Computed values

When CuAu-ordered AsGa₂Sb is calculated with PBE, the cell volume per atom is 26.8 Å^3/atom.